{"compound": "gas-phase dissociative electron attachment e⁻ + GaH(NEtMe) → Ga(NEtMe) + H⁻", "method": "ωB97M-V//ωB97X-D3(BJ)", "remark": "not checked against measurements", "thermodynamic energy threshold E_thr at 0 K [eV]": 0.50}
{"compound": "gas-phase ion-pair formation e⁻ + Ru(cod)(CO) → Ru(cod)⁻ + CO⁺ + e⁻", "system": "cod: 1,5-cyclooctadiene", "method": "r2SCAN-D4//ωB97X-D3(BJ)", "remark": "not checked against measurements", "thermodynamic energy threshold E_thr at 0 K [eV]": 15.70}
{"compound": "gas-phase dissociative electron attachment e⁻ + HfCl3(SMe) → HfCl2(SMe) + Cl⁻", "method": "B2GP-PLYP-D3(BJ)//ωB97X-D3(BJ)", "remark": "not checked against measurements", "thermodynamic energy threshold E_thr at 0 K [eV]": 1.86}
{"compound": "the gas-phase ion-pair formation e⁻ + hfac → CF3CCHC(O)CF3⁺ (rearranged) + O⁻ + e⁻", "system": "parent molecule: the neutral radical of the hexafluoroacetylacetonato ligand", "method": "B2GP-PLYP-D3(BJ)//ωB97X-D3(BJ)", "remark": "not checked against measurements", "thermodynamic energy threshold E_thr at 0 K [eV]": 12.20}
{"compound": "dissociative electron attachment to gas-phase VO(OH)2 yielding V(OH)2⁻ + O", "method": "PBE0-D3(BJ)//ωB97X-D3(BJ)", "remark": "not checked against measurements; a ground state's spin is unsure", "thermodynamic energy threshold E_thr at 0 K [eV]": 5.61}
{"compound": "the gas-phase dissociative ionization e⁻ + GaCl2(NMe3) → GaCl2 + NMe3⁺ + 2 e⁻", "method": "PBE0-D3(BJ)//ωB97X-D3(BJ)", "remark": "not checked against measurements", "thermodynamic energy threshold E_thr at 0 K [eV]": 8.75}
{"compound": "the gas-phase dissociative electron attachment e⁻ + GaH2(OEt) → GaH(OEt)⁻ + H", "method": "CCSD(T)//ωB97X-D3(BJ)", "remark": "not checked against measurements", "thermodynamic energy threshold E_thr at 0 K [eV]": 1.83}
{"compound": "dissociative electron attachment to gas-phase CuI2 yielding I⁻ and CuI", "method": "B2GP-PLYP-D3(BJ)//ωB97X-D3(BJ)", "remark": "not checked against measurements; the double hybrid and the other functionals disagree", "thermodynamic energy threshold E_thr at 0 K [eV]": -2.21}
{"compound": "gas-phase dissociative electron attachment e⁻ + Si(OEt)4 → Si(OEt)3⁻ + OEt", "method": "B2GP-PLYP-D3(BJ)//ωB97X-D3(BJ)", "remark": "not checked against measurements; a structure keeps a stray imaginary mode", "thermodynamic energy threshold E_thr at 0 K [eV]": 3.97}
{"compound": "gas-phase dissociative electron attachment e⁻ + HfCp(OH)3 → HfCp(OH)2 + OH⁻", "method": "r2SCAN-D4//ωB97X-D3(BJ)", "remark": "not checked against measurements", "thermodynamic energy threshold E_thr at 0 K [eV]": 3.63}
{"compound": "process e⁻ + Ti(SiH3)4 → Ti(SiH3)3 + SiH3⁻ (dissociative attachment, gas phase)", "method": "PBE0-D3(BJ)//ωB97X-D3(BJ)", "remark": "not checked against measurements", "thermodynamic energy threshold E_thr at 0 K [eV]": 0.33}
{"compound": "gas-phase dissociative electron attachment e⁻ + AlH2Ph → AlH2⁻ + Ph", "method": "ωB97M-V//ωB97X-D3(BJ)", "remark": "not checked against measurements", "thermodynamic energy threshold E_thr at 0 K [eV]": 2.95}
{"compound": "ion-pair production in the gas phase (e + SiBrI2 → SiI2⁺ + Br⁻ + e)", "method": "CCSD(T)//ωB97X-D3(BJ)", "remark": "not checked against measurements", "thermodynamic energy threshold E_thr at 0 K [eV]": 7.62}
{"compound": "the gas-phase dissociative electron attachment e⁻ + AlCl(OH2) → AlCl⁻ + H2O", "method": "CCSD(T)//ωB97X-D3(BJ)", "remark": "not checked against measurements", "thermodynamic energy threshold E_thr at 0 K [eV]": 0.13}
{"compound": "the gas-phase dissociative ionization e⁻ + AlMe(NEt2) → Al(NEt2) + CH3⁺ + 2 e⁻", "method": "ωB97M-V//ωB97X-D3(BJ)", "remark": "not checked against measurements", "thermodynamic energy threshold E_thr at 0 K [eV]": 11.28}
{"compound": "dissociative electron attachment to gas-phase RuO(OH)2 yielding Ru(OH)2⁻ + O", "method": "PBE0-D3(BJ)//ωB97X-D3(BJ)", "remark": "not checked against measurements; a ground state's spin is unsure", "thermodynamic energy threshold E_thr at 0 K [eV]": 3.20}
{"compound": "gas-phase dissociative electron attachment e⁻ + Ir(Me-amd)(cod) → Ir(cod)⁻ + Me-amd", "system": "Me-amd: N,N'-dimethylacetamidinato, cod: 1,5-cyclooctadiene", "method": "r2SCAN-D4//ωB97X-D3(BJ)", "remark": "not checked against measurements", "thermodynamic energy threshold E_thr at 0 K [eV]": 4.12}
{"compound": "gas-phase reaction e + BH(OH) → B(OH) + H⁺ + 2e", "method": "CCSD(T)//ωB97X-D3(BJ)", "remark": "not checked against measurements", "thermodynamic energy threshold E_thr at 0 K [eV]": 15.86}
{"compound": "gas-phase dissociative electron attachment e⁻ + Ti(NH2)2(NMe2)2 → Ti(NH2)2(NMe2)⁻ + NMe2", "method": "B2GP-PLYP-D3(BJ)//ωB97X-D3(BJ)", "remark": "not checked against measurements; a ground state's spin is unsure", "thermodynamic energy threshold E_thr at 0 K [eV]": 3.64}
{"compound": "electron-induced dipolar dissociation of gaseous TaF3(NH2) into TaF3⁺ and NH2⁻", "method": "ωB97M-V//ωB97X-D3(BJ)", "remark": "not checked against measurements", "thermodynamic energy threshold E_thr at 0 K [eV]": 11.28}
{"compound": "gas-phase dissociative ionization e⁻ + InCpMe2 → InMe2⁺ + Cp + 2 e⁻", "method": "B2GP-PLYP-D3(BJ)//ωB97X-D3(BJ)", "remark": "not checked against measurements", "thermodynamic energy threshold E_thr at 0 K [eV]": 8.48}
{"compound": "gas-phase dissociative ionization e⁻ + AlMePh → AlPh⁺ + CH3 + 2 e⁻", "method": "B2GP-PLYP-D3(BJ)//ωB97X-D3(BJ)", "remark": "not checked against measurements", "thermodynamic energy threshold E_thr at 0 K [eV]": 9.34}
{"compound": "gas-phase dissociative electron attachment e⁻ + CuCp(SMe2) → Cu(SMe2) + Cp⁻", "method": "PBE0-D3(BJ)//ωB97X-D3(BJ)", "remark": "not checked against measurements", "thermodynamic energy threshold E_thr at 0 K [eV]": 1.55}
{"compound": "gas-phase dissociative electron attachment e⁻ + ZrF4(NMe3) → ZrF3(NMe3) + F⁻", "method": "r2SCAN-D4//ωB97X-D3(BJ)", "remark": "not checked against measurements", "thermodynamic energy threshold E_thr at 0 K [eV]": 3.46}
{"compound": "gas-phase OH⁺ formation via e⁻ + ZrCl(OH)2 → ZrCl(OH) + OH⁺ + 2e⁻", "method": "CCSD(T)//ωB97X-D3(BJ)", "remark": "not checked against measurements; a ground state's spin is unsure", "thermodynamic energy threshold E_thr at 0 K [eV]": 18.70}
{"compound": "gas-phase dissociative electron attachment e⁻ + tBu-dad → (CH3)3CNCH⁻ + (CH3)3CNCH", "system": "parent molecule: 1,4-di-tert-butyl-1,4-diazabutadiene", "method": "B2GP-PLYP-D3(BJ)//ωB97X-D3(BJ)", "remark": "not checked against measurements", "thermodynamic energy threshold E_thr at 0 K [eV]": 3.27}
{"compound": "gas-phase reaction e + HfOCl → HfO + Cl⁺ + 2e", "method": "CCSD(T)//ωB97X-D3(BJ)", "remark": "not checked against measurements", "thermodynamic energy threshold E_thr at 0 K [eV]": 17.02}
{"compound": "dissociative ionization of gas-phase SnH(CF3) by electron impact to give Sn(CF3)⁺ + H + 2e⁻", "method": "PBE0-D3(BJ)//ωB97X-D3(BJ)", "remark": "not checked against measurements", "thermodynamic energy threshold E_thr at 0 K [eV]": 10.20}
{"compound": "gas-phase dissociative ionization e⁻ + IrCp(py) → Ir(py)⁺ + Cp + 2 e⁻", "system": "py: pyridine", "method": "B2GP-PLYP-D3(BJ)//ωB97X-D3(BJ)", "remark": "not checked against measurements", "thermodynamic energy threshold E_thr at 0 K [eV]": 11.99}
{"compound": "gas-phase dissociative electron attachment e⁻ + GaCl2(OSiMe3) → GaCl(OSiMe3) + Cl⁻", "method": "B2GP-PLYP-D3(BJ)//ωB97X-D3(BJ)", "remark": "not checked against measurements", "thermodynamic energy threshold E_thr at 0 K [eV]": 0.70}
{"compound": "gas-phase reaction e + AlH2(PH3) → AlH(PH3) + H⁺ + 2e", "method": "r2SCAN-D4//ωB97X-D3(BJ)", "remark": "not checked against measurements", "thermodynamic energy threshold E_thr at 0 K [eV]": 16.25}
{"compound": "electron-induced dipolar dissociation of gaseous BF(OH)2 into BF(OH)⁺ and OH⁻", "method": "ωB97M-V//ωB97X-D3(BJ)", "remark": "not checked against measurements", "thermodynamic energy threshold E_thr at 0 K [eV]": 12.16}